Calculated properties

At the r²SCAN level, the tetragonal P42/nmc phase of HfO2 with Si on 6.25% of the cation sublattice and charge-uncompensated vacancies on 1.56% of the O sublattice (fully relaxed, single Hf30Si2O63 SQS) (remark: the same calculation in r2SCAN+rVV10 missed its lab check; the tetragonal cell is distorted, and is tetragonal only on average) shows a direction-averaged clamped-strain static permittivity of 57.3, an ε_min^S (static, smallest principal value) of 19.3, an intermediate principal low-frequency dielectric constant at constant strain, ionic plus electronic of 40.4 and a greatest principal value of the static relative permittivity tensor at zero strain change of 112.2.